First-principles data

Pt₂BiTe₃ in P3m1, No. 156 by HSE06, intrinsic part, bands filled at 300 K → intrinsic spin Hall conductivity calculated with HSE06 262 ħ/e S/cm, σSH (HSE06, spin ∥ spin current) 284 ħ/e S/cm
Bi₃TeS₂ in P3̄m1, No. 164 by HSE06, intrinsic part, bands filled at 300 K → intrinsic spin Hall conductivity calculated with HSE06 77 ħ/e S/cm, σSH (HSE06, spin ∥ spin current) 142 ħ/e S/cm
Pb₃CdZr₅ in P6₃/mcm, No. 193 by HSE06, intrinsic part, bands filled at 300 K → intrinsic spin Hall conductivity calculated with HSE06 -213 ħ/e S/cm, σSH (HSE06, spin ∥ spin current) 104 ħ/e S/cm
Sn₂PdNi in P2₁/m, No. 11 by HSE06, intrinsic part, bands filled at 300 K → intrinsic spin Hall conductivity calculated with HSE06 188 ħ/e S/cm, σSH (HSE06, spin ∥ spin current) 109 ħ/e S/cm
CsCl-type ruthenium monosilicide by HSE06, intrinsic part, bands filled at 300 K → intrinsic spin Hall conductivity calculated with HSE06 185 ħ/e S/cm, σSH (HSE06, spin ∥ spin current) 0 ħ/e S/cm
Y3BiTe3 in P21/m by HSE06, intrinsic part, bands filled at 300 K → intrinsic spin Hall conductivity calculated with HSE06 -9 ħ/e S/cm, σSH (HSE06, spin ∥ spin current) 70 ħ/e S/cm
ZrTe in P-6m2 by HSE06, intrinsic part, bands filled at 300 K → intrinsic spin Hall conductivity calculated with HSE06 -203 ħ/e S/cm, σSH (HSE06, spin ∥ spin current) 58 ħ/e S/cm
zinc blende gallium bismide by HSE06, intrinsic part, bands filled at 300 K → intrinsic spin Hall conductivity calculated with HSE06 -5 ħ/e S/cm, σSH (HSE06, spin ∥ spin current) 0 ħ/e S/cm
Sb₄Te₃ in R3̄m, No. 166 by HSE06, intrinsic part, bands filled at 300 K → intrinsic spin Hall conductivity calculated with HSE06 200 ħ/e S/cm, σSH (HSE06, spin ∥ spin current) 63 ħ/e S/cm
HfIr₂Si in Cmcm, No. 63 by HSE06, intrinsic part, bands filled at 300 K → intrinsic spin Hall conductivity calculated with HSE06 301 ħ/e S/cm, σSH (HSE06, spin ∥ spin current) 338 ħ/e S/cm
Ba₂As in I4/mmm, No. 139 by HSE06, intrinsic part, bands filled at 300 K (remark: without its moments) → intrinsic spin Hall conductivity calculated with HSE06 16 ħ/e S/cm
InAs₂Te in P4/mmm, No. 123 by HSE06, intrinsic part, bands filled at 300 K → intrinsic spin Hall conductivity calculated with HSE06 93 ħ/e S/cm, σSH (HSE06, spin ∥ spin current) 2 ħ/e S/cm
NbHfP in P6̄2m, No. 189 by HSE06, intrinsic part, bands filled at 300 K → intrinsic spin Hall conductivity calculated with HSE06 -958 ħ/e S/cm, σSH (HSE06, spin ∥ spin current) 338 ħ/e S/cm
PtLi in P6̄m2, No. 187 by HSE06, intrinsic part, bands filled at 300 K → intrinsic spin Hall conductivity calculated with HSE06 454 ħ/e S/cm, σSH (HSE06, spin ∥ spin current) 263 ħ/e S/cm
NiBiSe in P2₁3, No. 198 by HSE06, intrinsic part, bands filled at 300 K (remark: without its moments) → intrinsic spin Hall conductivity calculated with HSE06 473 ħ/e S/cm, σSH (HSE06, spin ∥ spin current) 9 ħ/e S/cm
Pt₃Se₂ in R32, No. 155 by HSE06, intrinsic part, bands filled at 300 K → intrinsic spin Hall conductivity calculated with HSE06 306 ħ/e S/cm, σSH (HSE06, spin ∥ spin current) 101 ħ/e S/cm
LiPdTl4 in I4/mcm by HSE06, intrinsic part, bands filled at 300 K → intrinsic spin Hall conductivity calculated with HSE06 9 ħ/e S/cm, σSH (HSE06, spin ∥ spin current) 598 ħ/e S/cm
BiY₄Se₂ in Cmcm, No. 63 by HSE06, intrinsic part, bands filled at 300 K → intrinsic spin Hall conductivity calculated with HSE06 -167 ħ/e S/cm, σSH (HSE06, spin ∥ spin current) 73 ħ/e S/cm
BiIn₂Te in R3̄m, No. 166 by HSE06, intrinsic part, bands filled at 300 K → intrinsic spin Hall conductivity calculated with HSE06 311 ħ/e S/cm, σSH (HSE06, spin ∥ spin current) 78 ħ/e S/cm
AlTa₃C in Cmcm, No. 63 by HSE06, intrinsic part, bands filled at 300 K → intrinsic spin Hall conductivity calculated with HSE06 -1032 ħ/e S/cm, σSH (HSE06, spin ∥ spin current) 133 ħ/e S/cm
Sb₃TeSe₂ in P3̄m1, No. 164 by HSE06, intrinsic part, bands filled at 300 K → intrinsic spin Hall conductivity calculated with HSE06 95 ħ/e S/cm, σSH (HSE06, spin ∥ spin current) 29 ħ/e S/cm
LaS3 in Cmcm by HSE06, intrinsic part, bands filled at 300 K → intrinsic spin Hall conductivity calculated with HSE06 1 ħ/e S/cm, σSH (HSE06, spin ∥ spin current) 21 ħ/e S/cm
SbTe₃ in P4/mmm, No. 123 by HSE06, intrinsic part, bands filled at 300 K → intrinsic spin Hall conductivity calculated with HSE06 -27 ħ/e S/cm, σSH (HSE06, spin ∥ spin current) 44 ħ/e S/cm
zinc tin antimonide (ZnSnSb₂) in I4̄2d, No. 122 by HSE06, intrinsic part, bands filled at 300 K → intrinsic spin Hall conductivity calculated with HSE06 0 ħ/e S/cm, σSH (HSE06, spin ∥ spin current) 0 ħ/e S/cm